DFT results

| compound | symmetry | system | method | remark | surface energy [J/m2] |
|---|---|---|---|---|---|
| TbIr2P | Pnma | (201)-oriented surface | r2SCAN | - | 1.50 |
| CNS2F5 | P-1 | (03-1)-oriented surface | r2SCAN+rVV10 | - | 0.12 |
| Pt2MoP7F24 | R3m | (01-11)-oriented surface | r2SCAN+rVV10 | - | 0.13 |
| Na3VO4 | I-42m | (112)-oriented surface | r2SCAN | - | 0.63 |
| graţianite (Bi2MnS4) | - | (10-2)-oriented surface | r2SCAN+rVV10 | - | 0.55 |
| rock-salt SnTe | - | (110)-oriented surface | r2SCAN+rVV10 | - | 0.41 |
| Sc5Ir4Ga | P4/m | (120)-oriented surface | r2SCAN | - | 1.82 |
| K16B8O21 | P1 | (11-1)-oriented surface | r2SCAN | - | 0.40 |
| Ba2SrAs2 | P2_1/c | (100)-oriented surface | r2SCAN+rVV10 | - | 0.63 |
| α-Cu2As2O7 | - | (021)-oriented surface | r2SCAN+U | - | 0.63 |
| Zr30In4BCBi18 | P31m | (10-11)-oriented surface | r2SCAN | - | 1.14 |
| LiGaSe2 | P3m1 | (11-22)-oriented surface | r2SCAN+rVV10 | - | 0.38 |
| CuZn2O3 | Imm2 | (010) surface | r2SCAN | - | 0.93 |
| ordered Sn0.5Ge0.5Te | R3m | (10-14)-oriented surface | r2SCAN+rVV10 | - | 0.34 |
| Ca6Cd2As2S5 | R-3m | (10-17)-oriented surface | r2SCAN | perhaps lowered by a distortion | 0.74 |
| Cu3AuI4 | P-43m | (100) surface | r2SCAN+rVV10 | perhaps lowered by a distortion | 0.19 |